AM05 run on Pb₂SnSTe₂ (space group P3̄m1, No. 164), P_S center, sublattice concentration 1/4 (remark: doubtful: it includes the strain energy of another functional's geometry) finished: ΔE_sub = 1.29 eV
HISS run on TaWAu, (100) film, about 8 Å thick, with Pt for the outermost Au finished: computed band-gap energy = 0.00 eV